Simulation summary

formula  space group  system  functional  remark  result
heavily Mg-doped 4H-SiC (P6_3mc) with 6.25% substitution on the Si sublattice (3.0×10²¹ cm⁻³)  -  charge-neutral periodic doping, quasicubic site bonded to 4 carbon atoms, cell fixed to the undoped r2SCAN lattice, dopant site symmetry 3m, no spin-orbit interaction  LAK on r2SCAN geometries  not checked against measurements; another form is close in energy, and other methods may prefer it; one dopant per cell can't show mixed charge states  number of free carriers per dopant in the host's bands 0.00
reaction in which aqueous acid, as H3O⁺, hydrolyzes the Hf–N bond of a Hf(OH)3-NH2 cluster mimicking an oxidized hafnium nitride surface  -  3 extra explicit H2O, [etchant] = 1 M, hydrolysis pathway  ωB97M-V/SMD//B3LYP-D4  this method missed its lab check; the change with temperature is unreliable; the metal has fewer neighbors than in many solids, so may react far more easily than its film; the metal may hold too few waters; ωB97M-V's barriers on metals are below measured ones  Gibbs energy barrier at 80 °C (largest rise from the reactants or any minimum reached first) 43.3 kJ/mol; log10 of the Eyring rate per bond in s⁻¹ (80 °C, 1 mol/L of etchant) 6.5; Gibbs energy barrier at 160 °C (largest rise from the reactants or any minimum reached first) 44.0 kJ/mol; log10 of the Eyring rate per bond in s⁻¹ (160 °C, 1 mol/L of etchant) 7.7
wurtzite GaN  P63mc, No. 186  (P_N + P_N) complex, charge +1, spin 1/2, about Cs symmetry, nucleus: N with 4 Ga at 1.92 to 1.96 Å, 3.3 Å from the atom with the most spin, mean of 2 alike  PBEsol on HSE06 geometries  this charge is never the stable one  isotropic ¹⁴N hyperfine coupling a 6.62 MHz; axial ¹⁴N hyperfine coupling b (A∥ = a + 2b) 3.02 MHz; quadrupole coupling eQVzz/h of ¹⁴N 0.22 MHz; net spin on the atom (in its Voronoi cell) 0.060 electrons
SiC  P63mc, No. 186  Nb substituting for Si at the 30° Si-core basal Shockley partial, 4H polytype, Burgers vector 1/3⟨1-100⟩, line along ⟨11-20⟩, glide plane (0001), core structure: glide set, with its core atoms paired along the line, one defect per 12.3 Å of line  HSE06 on r2SCAN geometries  the same calculation in r2SCAN missed its lab check in Si  binding energy to the dislocation (positive if they attract, Fermi level 0.72 eV above the valence band) 0.75 eV; binding energy to the dislocation (positive if they attract, Fermi level 2.96 eV above the valence band) 1.11 eV
parallel bilayer of CdI2-type ZnBr2 midway between AbC AbC and AbC BcA stacking  -  site order: bottom to top, uppercase = anion  HSE06-D3(BJ) on r2SCAN+rVV10 geometries  not checked against measurements; sensitive to the layer spacing, which this method didn't relax  energy relative to AbC AbC stacking 14.01 meV per unit cell
oxygen vacancy with adjacent nitrogen substitution (2 N for 2 O) close to the interface of amorphous SiO2 on amorphous InGaZnO4 (model 2)  -  distance from interface 1 into the amorphous InGaZnO4: 6.6 Å  HISS  one site in one model; shallow levels aren't counted; involves a charge at which two N have bonded as N2 or its anion; the defect moves or rebonds away from this site; includes a wider rearrangement of the stack  stable charge with the Fermi level at the VBM of amorphous InGaZnO4 6 e
C-type Y2O3  -  point defect Bi_Y, Y site with 6 O ligands, mean bond length 2.28 Å, net spin moment 0 μB when the charge is +2 and 1 μB when it is +1  r2SCAN + one-dimensional multiphonon theory with HSE06 coupling  one charge is never the lowest (negative U); the host also self-traps holes; such values missed their lab check badly, and real capture can be far faster  direct multiphonon capture cross-section at 300 K (hole capture at charge +1) 5.2e-20 cm²
Al2SbAs  P-4m2  interstitial Zn, an ordered alloy  r2SCAN+rVV10 with HSE06 band edges  a lower state may be missing; spin-orbit coupling matters here, and is left out  transition level above valence band (+2/+1) 0.37 eV; transition level below conduction band (+2/+1) 0.96 eV; transition level above valence band (+1/0) 0.87 eV; transition level below conduction band (+1/0) 0.46 eV
diamond-cubic Ge  Fd-3m, No. 227  (Al_Ge + F_i) complex, lowest-energy configuration for each charge state  HSE06  a charge isn't stable at this strain  change in formation energy at +2% biaxial strain in the (001) plane in the most favourable orientation (charge -2, Fermi level at the valence band top) -489 meV
a-Y2Si2O7  -  reaction Si-O + HF → Si-F + H-O of one molecule with one Si-O bond, a single typical 1.67 Å bond between the attacked Si (bound to 4 O) and the leaving O (bound to 2 Si, bond angle 123°)  r2SCAN+rVV10  a learned potential made the glass; other bonds change too; the highest of 2 saddles; the H passes by way of another atom; rough, as the saddle's unstable mode wasn't resolved; a higher saddle may lie on the way  zero-point correction to the transition-state energy (relative to the free gas and the empty glass) 0.10 eV
gaseous ZrClBr2  -  name: dibromochlorozirconium  binary-encounter-Bethe (BEB) theory on G0W0 levels//ωB97X-D3(BJ)  not checked against measurements  total electron-impact ionization cross section at 10 eV 0.215 Å²; total electron-impact ionization cross section at 12 eV 0.742 Å²; total electron-impact ionization cross section at 15 eV 3.64 Å²; total electron-impact ionization cross section at 20 eV 7.93 Å²; total electron-impact ionization cross section at 30 eV 12.9 Å²; total electron-impact ionization cross section at 50 eV 16.2 Å²
amorphous Ga-Zn oxide (Ga:Zn = 5:1)  -  O atom (bonded to 2 Ga and 2 Zn; 2.60 Å from the defect) at an O vacancy with one H 3.9 Å away (charge +1; as H on metal; the missing O was bonded to 3 Ga; the metals nearest to the vacant site are Ga at 1.8 Å, Ga at 2.1 Å, Ga at 2.4 Å, Ga at 2.9 Å and Ga at 3.2 Å)  r2SCAN  such values missed their lab check; a learned potential made the glass  quadrupole coupling C_Q of ¹⁷O -3.44 MHz; field-gradient asymmetry η 0.74
two-step thermal ALD recipe for Ru on Ru(10-11) (Ru(η4-C4H6)(PhEt) → O2)  -  doses: 10 Pa for 2 s then 100 Pa for 10 s, with 5 s purges, PhEt: ethylbenzene  a mean-field microkinetic model on rev-vdW-DF2 (worse than guessing on published processes)  this model missed its lab check; the precursor already loosens a ligand as it lands; the model has no sink for the precursor's carbon, so any that stays limits growth; saturation is unsure, as dense layers rebuild the surface; rests on which adsorbates are assumed to crowd each other; the precursor may go on decomposing, so the real window may end far lower; the film may be impure; by-products leave only because the model's crowding weakens their binding  lowest temperature of the ALD window (scanned from 50 to 400 °C) 200 °C
amorphous In-Zn oxide (In:Zn = 1:3)  -  Zn atom (bonded to 3 O; to 4 O without the defect; 2.78 Å from the defect) at an O vacancy (charge 0; the missing O was bonded to 1 In and 3 Zn; nearest metals Zn at 1.8 Å, Zn at 1.9 Å, In at 2.2 Å, Zn at 2.8 Å and Zn at 3.4 Å)  LAK on r2SCAN geometries  such values missed their lab check; a learned potential made the glass  quadrupole coupling C_Q of ⁶⁷Zn 54.6 MHz
α-Al2O3(0001) chlorinated to 5.1 terminal Cl and 5.1 bridging OH per nm²  -  surface O atom (bonded to 3 Al, and to Zn of the adsorbate; 2.7 Å below the adsorbate-free surface's top heavy atom; one of 2 alike) beside the adsorbed product of the step O-H* + ZnEt2 → O-ZnEt* + C2H6, θ = 0.73 nm⁻²  r2SCAN+rVV10  the product may have lower forms  shortest bond length O-Al 1.79 Å; longest bond length O-Al 1.98 Å; bond length O-Zn (to the adsorbate) 2.14 Å
4H-SiC (P63mc) with Mn on 6.25% of the C sites (3.0×10²¹ cm⁻³)  -  periodic array of neutral dopants, site beside 4 Si (hexagonal), at the undoped r2SCAN lattice, site symmetry m, no spin-orbit coupling  TASK on r2SCAN geometries  not checked against measurements; another form is close in energy, and other methods may prefer it  theoretical gap between the doped cell's filled and empty bands (at the sampled k-points) 0.192 eV
the aqueous cleavage of the Ge-Ge bond of Ge(OH)2F-GeH3 (a cluster model of germanium) by HF2⁻  -  3 further explicit waters, etchant at 1 mol/L, associative path  PBE0-D3(BJ)/SMD//B3LYP-D4  this method missed its lab check  Gibbs energy of the product complex relative to the separated reactants (25 °C) 11.2 kJ/mol
aqueous cleavage of the Si-H bond of Si-H on the dimer of a nine-atom cage cut from Si(100) and capped with H (a cluster model of silicon) by water (helped by NH3)  -  3 additional explicit H₂O, etchant at 1 mol L⁻¹, associative reaction path  r2SCAN-D4/SMD//B3LYP-D4  this method missed its lab check  Gibbs energy of the reactant complex relative to the separated reactants (25 °C) 29.8 kJ/mol; Gibbs energy of the first transition state relative to the separated reactants (Si-O forms and H transfer, 25 °C) 70.6 kJ/mol; Gibbs energy of the intermediate relative to the separated reactants (adduct, 25 °C) 60.5 kJ/mol; Gibbs energy of the second transition state relative to the separated reactants (Si-H breaks and 2 H transfers, 25 °C) 90.0 kJ/mol; Gibbs energy of the product complex relative to the separated reactants (25 °C) -34.9 kJ/mol
MgO  Fm-3m  Al on Mg's site next to interstitial H, charge +1, spin 1/2, about Cs symmetry, nucleus: O with 1 Al at 1.89 Å, 1 H at 1.98 Å and 5 Mg at 2.07 to 2.43 Å, 1.98 Å from the atom with the most spin  r2SCAN on HSE06 geometries  this charge is never the stable one; in a test radical the isotropic part was over 25% off the all-electron value  isotropic ¹⁷O hyperfine coupling a -91.2 MHz; axial ¹⁷O hyperfine coupling b (A∥ = a + 2b) -17.1 MHz
clean Au(111)  -  reaction H2 → H* + H* (dissociative adsorption), 1.16 nm² slab cell  r2SCAN+rVV10  not checked against measurements  adsorption energy before reaction (negative if bound) -0.05 eV; reaction energy (from the separated reactants to the product) 0.15 eV
TiSi2  Cmcm, No. 63  point defect La_Ti  r2SCAN  -  Bader charge of La 0.94 e; magnetic moment of La 0 μB; relaxation volume 25.5 Å³; shortest La-Si distance 2.73 Å; shortest La-Ti distance 3.33 Å
bare GaAs(110)  -  etch step *GaBr + Br2(g) → *GaBr-Br + Br (on 1 As), where Br is shared with Ga (Br2 splitting its Br-Br bond; once the site has reacted with 1 Br2), 1.35 nm² cell  r2SCAN+rVV10  -  zero-point correction to the adsorption energy before reaction 0.01 eV; zero-point correction to the reaction energy (from the separated reactants to the product) 0.01 eV
zinc-blende InP  F-43m  O on P's site next to O on P's site, charge +1, spin 1/2, about Cs symmetry, nucleus: P with 4 In at 2.56 to 2.63 Å, 4.46 Å from the atom with the most spin, mean of 2 alike  DD-PBE0 on HSE06 geometries  this charge is never the stable one; the isotropic part lacks core polarization  isotropic ³¹P hyperfine coupling a 34.8 MHz; axial ³¹P hyperfine coupling b (A∥ = a + 2b) 5.49 MHz
aqueous-phase OH⁻ attack cleaving the Ge–N linkage of the GeF3-NH2 cluster representing an oxidized germanium nitride surface  -  3 additional explicit H₂O, etchant at 1 mol L⁻¹, associative reaction path  ωB97M-V/SMD//B3LYP-D4  this method missed its lab check  Gibbs energy of the reactant complex relative to the separated reactants (25 °C) 32.7 kJ/mol; Gibbs energy of the first transition state relative to the separated reactants (Ge-O forms and H transfer, 25 °C) 38.2 kJ/mol; Gibbs energy of the first intermediate relative to the separated reactants (adduct, 25 °C) -96.1 kJ/mol; Gibbs energy of the second intermediate relative to the separated reactants (adduct, 25 °C) -69.4 kJ/mol; Gibbs energy of the third transition state relative to the separated reactants (2 H transfers, 25 °C) -65.7 kJ/mol; Gibbs energy of the third intermediate relative to the separated reactants (adduct, 25 °C) -137.1 kJ/mol